DFT results

Task: estimate the LAK ΔSCF on r²SCAN geometries result for an O atom (neighbours Zn at 1.95 Å (which has 4 O), Zn at 1.95 Å (4 O), Zn at 2.02 Å (4 O), Zn at 2.04 Å (4 O); 3.45 Å from the defect) at an O vacancy (charge 0; the missing O was bonded to 1 In, 1 Ga and 1 Zn; nearest metals Zn at 1.4 Å, Ga at 1.7 Å, In at 1.9 Å, Zn at 2.8 Å and Zn at 3.4 Å) in low-density amorphous InGaZnO$_4$ (5.53 g/cm³) (remark: not checked against measurements; a learned potential made the glass).
Answer: core-level O 1s binding-energy shift (relative to its element's mean in the defect-free film) -0.02 eV